Simulation summary

According to HSE, Cu<sub>2</sub>AsTe (space group P-6m2, #187) has a lowest zone-center optical phonon frequency (negative if imaginary) of 77.17 cm-1.
At the GGA-PBEsol level, GaAl<sub>2</sub>BN<sub>4</sub> (space group I-42m, #121) ((001)-plane biaxial strain: -3%, cell clamped out of plane) shows an energy relative to the unstrained structure of 29.72 meV/atom and an avg. in-plane stress (+ = tension) of -17.84 GPa.
At the MACE-MPA-0 (machine-learned potential) level, Ti3NbC2 (space group R-3m) shows a formation energy from the elements of -0.63 eV atom⁻¹.
At the r²SCAN level, OsGa<sub>3</sub> (space group P4<sub>2</sub>/mnm, #136) (9 GPa) shows a calculated E<sub>g</sub>^dir of 1.110 eV.
According to HSE, AgBC4N4 (space group P-43m) (-2% uniaxial strain along [001]) has a calculated E<sub>g</sub>^dir of 6.041 eV.
According to PBEsol+U, PrAgO (space group P4/nmm, #129) has an electronic density of states near the Fermi level (within about 0.2 eV) of 0.166 states/eV per atom, a spin polarisation near the Fermi level of -21.02 % and a highest spin moment of any atom of 1.909 μ_B.
According to r²SCAN, Sc2AlSi2 (space group P4/mbm) has a phonon-limited basal-plane resistivity at room temperature of 28.36 μΩ·cm, a c-axis electron-phonon resistivity at room temperature of 23.70 μΩ·cm, a λ of 0.272 and an electron mean free path (EMFP) at room temperature of 8.981 nm.
At the WC level, B2NP (space group Pmn21) shows an electron effective mass m* of 0.65 m0.
At the optB88-vdW level, CsAgAu<sub>2</sub>Se<sub>2</sub> (space group C2/m, #12) (remark: doubtful: it relaxed to a cell whose proportions differ from the given one's by over 8%) shows a formation energy from the elements of -0.46 eV atom⁻¹.
According to DFT-LDA, CaRhCoP<sub>2</sub> (space group I-4m2, #119) (+1.5% shear deformation between [110] and [001]) has an electronic density of states near the Fermi level (within about 0.2 eV) of 0.747 states/eV per atom, a spin polarisation near the Fermi level of 3.47 % and a highest spin moment of any atom of 0.475 μ_B.
At the GGA-PBEsol level, stannite-type Ag<sub>2</sub>ZnSnS<sub>4</sub> shows a lowest zone-center optical phonon frequency (negative if imaginary) of 44.37 cm-1, a direction-averaged lattice contribution to the thermal conductivity at room temperature of 1.861 W/(m K), a basal-plane (⊥ c) lattice thermal conductivity at room temperature of 2.079 W/(m K), a c-axis lattice thermal conductivity at room temperature of 1.424 W/(m K) and a mean phonon thermal conductivity κ<sub>ph</sub> at room temperature, excluding phonon-isotope scattering of 1.877 W/(m K).
According to DFT-LDA, layered antiperovskite Na<sub>4</sub>OI<sub>2</sub> has a calculated E<sub>g</sub> of 2.24 eV.